formula; space group; system; functional; remark; result
H5K2Sc; P4/mmm; -; DFT-HSE06; -; calculated band gap 3.68 eV
AlAs2B5N4; R3; -; MACE-MPA-0 (machine-learned potential); -; volume 10.2 Å³ per atom
Hf2Mg2Sc; I4/mmm; -; MS2; -; calculated band gap 0.00 eV
CaI4Tl2; C2/m; -; DFT-PBEsol; -; "transverse speed of sound in a polycrystal 1.107 km/s; elastic Debye temperature 107.2 K"
Nb2PdSe6; C2/m; (100) biaxial strain, ε = -1.5%; PBEsol+DMFT; -; "largest lasting moment of a d shell in the paramagnet 0.000 μB; largest instantaneous moment of a d shell 1.674 μB; mass enhancement of the quasiparticles 1.062"
I4KRb3; Cmmm; -; DFT-PBEsol; -; "density 3.529 g/cm³; mean distance to the nearest neighbour 3.588 Å; lattice constant a 10.23 Å; lattice constant b 14.46 Å; lattice constant c 5.111 Å; mean distance from the Rb site to its 6 nearest neighbours 3.633 Å"
CuNpOP; P4/nmm; uniaxial [001] strain of +2.4%; DFT-r2SCAN; -; net magnetic moment 0.79 μB per atom
CdMn2O4; Imma; -; r²SCAN+rVV10; -; net magnetic moment 0.29 μB per atom
LiMnRu2; R-3m; at 12 GPa; DFT-r2SCAN; -; "density of states within about 0.4 eV of the Fermi level 0.885 states/eV per atom; largest spin moment on one atom 2.122 μB"
MnPd4Sc5; P4/mmm; -; DFT-r2SCAN; -; "density 6.461 g/cm³; mean distance to the nearest neighbour 2.858 Å; lattice constant a 3.291 Å; lattice constant c 16.74 Å; mean distance from the Mn site to its 8 nearest neighbours 2.904 Å"
BNi4Pb; P4/mmm; -; PET-OMat-S (machine-learned potential); without LO-TO splitting; highest zone-center phonon frequency 500 cm⁻¹
CoMoTi3V3; R-3; -; DFT-r2SCAN; -; density of states within about 0.4 eV of the Fermi level 1.092 states/eV per atom
Br3Se; Cm; at 3 GPa; sX-LDA; -; calculated smallest direct gap 1.995 eV
SiCl3; R-3; at 0.5 GPa; HSE06+D3; -; "onset of strong absorption (10 per μm) 6.514 eV; reflectance at 589 nm 6.453 %; refractive index at 589 nm 1.681; extinction coefficient at 589 nm 0.000; refractive index at 193 nm 2.241; extinction coefficient at 193 nm 0.037"
F4MnZn; P1; -; DFT-HSE06; not the ground state; net magnetic moment 0.83 μB per atom
C16H4F6P2Se2; P-1; at 3 GPa; HSE12; -; mean electron effective mass 2.74 electron masses
O2Se; Pmc21; (100) biaxial strain, ε = +0.75%; DFT (LDA); -; calculated smallest direct gap 3.889 eV
C28H16N2; C2/c; at 3 GPa; PET-MAD-S 1.6+D3(BJ) (machine-learned potential); without LO-TO splitting; highest zone-center phonon frequency 3239 cm⁻¹
AuMg2Zn3; R-3m; -; DFT-r2SCAN; -; volume 16.5 Å³ per atom
Mg2Y6N; Fm-3m; -; rMS-RPBEl; -; formation energy -0.37 eV per atom
Ag2Se2SiTe2Zn; C2; uniaxial [100] strain of -1%; DFT-r2SCAN; -; volume 26.8 Å³ per atom
Pt3Se; Cmcm; -; AM05; -; calculated band gap 0.00 eV
C2Sc3Y3; C2/m; C2/m atomic arrangement with 50% mixed pairs; DFT-r2SCAN; -; "density of states within about 0.2 eV of the Fermi level 0.991 states/eV per atom; energy relative to the C2 order -8.053 meV/atom"
C16H8Br2N2O2; P21/c; -; MACE-MPA-0+D3(BJ) (machine-learned potential); -; formation energy -0.21 eV per atom
Br3CsMn; Pm-3m; lattice parameters set to CsMnCl3 values; DFT-HSE06; -; "mean distance to the nearest neighbour 2.779 Å; mean distance from the Br site to its 2 nearest neighbours 2.567 Å"
Sr2CdH6; P-3m1; on the lattice of Sr2MgH6; DFT-PBEsol; -; "hole mass (harmonic mean over directions) 0.350 m_e; shear modulus (Hill average) 39.57 GPa; Young's modulus (Hill average) 96.92 GPa; elastic constant C11 105.9 GPa; elastic constant C12 32.47 GPa"
BaCu2EuF2Se2; P4mm; -; WC; -; largest spin moment on one atom 6.776 μB
Sb2Se2SnTe2; Imm2; -; DFT-r2SCAN; -; "lattice constant a 5.965 Å; lattice constant b 6.056 Å; lattice constant c 12.19 Å; density 5.847 g/cm³; mean distance to the nearest neighbour 2.768 Å"
AuGaTe2; I-42d; -; DFT-r2SCAN; -; volume 30.0 Å³ per atom
Cr4Ni3Pd2Pt; P4mm; -; DFT-PBEsol; not the ground state; bulk modulus 254 GPa
O3SbSc; R3m; -; DFT-HSE06; -; formation energy -2.49 eV per atom
Cs4Ag2PAs; Amm2; +1.6% biaxial strain in the (100) plane; DFT-r2SCAN; doubtful; mean electron effective mass 0.40 electron masses